At the DD-PBE0 on HSE06 geometries level, Pd on Ga's site in zinc-blende GaAs in F-43m (charge 0, spin 3/2, about Td symmetry) (remark: the ground state is unsure) shows a total spin population on the As atoms of 1.74 electrons, a total spin population on the Ga atoms of 0.45 electrons and a total spin population on the Pd atoms of 0.81 electrons. According to r2SCAN, chlorine interstitial in low-density a-InGaZnO4 with a density of 4.75 g cm⁻³ (charge -1, as a chloride ion, with Cl bonded to Zn at 2.31 Å, Zn at 2.41 Å) (remark: a learned potential made the glass) has a highest harmonic vibrational frequency of the defect atoms (host fixed) of 241 1/cm and a q_Bader of that Cl of -0.66 e.